Simulation summary

compound & symmetry & case & functional & result \\
\hline
BeCd$_2$Hg$_3$Te$_6$ & P3m1 & - & DFT-PBEsol & lowest ω$_{opt}$(Γ) (< 0 if imaginary) 16.25 cm^-1 \\
CsRb$_2$KH$_4$ & P4/mmm & -4.5% equibiaxial strain in (001) & DFT-PBEsol & cell volume per atom 24.6 Å3/atom \\